First-principles data

SiF2N(CH3)2* dissociation to N(CH3)2* + SiF2* on NiSi2(111)-Si by RPBE//rev-vdW-DF2 -> transition-state energy relative to the adsorbed reactant 0.59 eV
gaseous RhCl(CO)⁻, anion of: carbonylchlororhodium by ωB97M-V//ωB97X-D3(BJ) -> 2S+1 (ground state) 2
amorphous Si3N4 with 4.3 NH2 and 4.3 NH per nm², reaction N-H* + Ru(EtCp)(dmpd) → N-Ru(dmpd)* + EtCpH (Ru(EtCp)(dmpd) = (2,4-dimethylpentadienyl)(ethylcyclopentadienyl)ruthenium) at a full inhibitor layer of acetic acid (bound by AcOH + NH2* → C2H3O2* + NH3; 4.3 per nm²), less one molecule per cell,, 1.16 nm² cell by HSE06-D3(BJ)//r2SCAN+rVV10 (remark: not checked against measurements; a spectator ligand has slipped on or left its metal; its edge-sharing tetrahedra may be unusually reactive; one patch of a glass that a learned potential made; the slab has a lower form) -> transition-state energy relative to the separated reactants 2.24 eV, activation barrier from the adsorbed state 3.31 eV, transition-state destabilization by the inhibitor (positive if raised), inhibited minus uninhibited surface at their respective best sites 1.05 eV, reaction energy from the separated reactants to the adsorbed products 1.94 eV
reaction Ru(CH2CHCHCH2)(PhEt)* + O* → Ru(CH2CHCHCH2)* + cyclo[C(CH2CH3)CH(O)CHCHCHCH]* on Ru(10-11), PhEt: ethylbenzene by harmonic transition-state theory on RPBE//rev-vdW-DF2 (remark: a lower path, on which other bonds change too, may exist; further bonds break past the saddle) -> log10(kf/s⁻¹) at 200 °C, per site at unit coverages -17.2, log10(kf/s⁻¹) at 300 °C, per site at unit coverages -11.7, log10(kf/s⁻¹) at 400 °C, per site at unit coverages -7.8, lg(k_rev/s⁻¹) at 300 °C, site-normalised, unit coverages -3.5